HfCuRbSe<sub>3</sub> in Cmcm | HSE06 | volume per atom 25.6 Å³ per atom